Computed values

Crystal & Symmetry & Theory & Elastic stiffness constant C44 [GPa] & Poisson's ratio from the Hill-averaged bulk and shear moduli & Longitudinal wave velocity of the polycrystalline aggregate [km s⁻¹] & Polycrystalline shear wave velocity [km s⁻¹] & Debye temperature ΘD from the average sound velocity [K] \\
\hline
Hf8Ru3Pd & P4/mmm & r2SCAN & 76.83 & 0.292 & 4.286 & 2.324 & 291.1 \\